| Compound | Symmetry | Case | Method | Remark | Result |
|---|---|---|---|---|---|
| Sc5YN6 | C2/m | +1% uniaxial strain along [100] | DFT (PBEsol) | - | lattice parameter a 14.13 Å; b-axis length 3.202 Å; c-axis lattice parameter 6.415 Å; density 4.679 g/cc; mean distance to the closest neighbouring atom 2.222 Å; d_min(Y–first shell) 2.324 Å |
| Sc3AlN4 | P4/mmm | +2.4% uniaxial strain along [110], other dimensions held | DFT (PBEsol) | doubtful: the gap is so narrow that the bands may be crossed or inverted | calculated bandgap 0.0 eV |
| ZrSnS3Se | P3m1 | -3.6% (0001) biaxial strain, out-of-plane dimension fixed | PBE+D3(BJ) | - | mean distance to the closest neighbouring atom 2.558 Å; d_min(Sn–first shell) 2.547 Å; largest Sn–ligand distance in the first coordination shell 2.548 Å |
| Hf4Ta | P-3m1 | under 0.5 GPa | DFT (PBEsol) | - | calculated bandgap 0.0 eV |